Simulation summary

[HSE06+D4] ZnGa2S4 (I-42m): computed band gap = 3.16 eV
[LDA] Ta, (111)-oriented film, thickness ≈ 10 Å, Nb substituted for the outermost Ta: computed band gap = 0.00 eV